intermetallic YTiVIr2 [F222, orthorhombic] | r2SCAN+SOC | calculated Eg: 0.00 eV
radium tin fluoride RaSnF6 [R-3, rhombohedral], (11-20) face, film 7.6 angstroms in thickness | HISS+SOC | calculated Eg: 8.79 eV